First-principles data

| Formula | Space group | System | Theory | Result |
|---|---|---|---|---|
| GeSi3O8 | Cmmm | +3% biaxial strain in the (001) plane, other dimensions held | GLLB-SC | computed minimum direct energy gap 5.756 eV |
| Sc3GaIn4N8 | P3m1, #156 | - | DFT-r2SCAN | CBM effective mass 0.20 m_0 |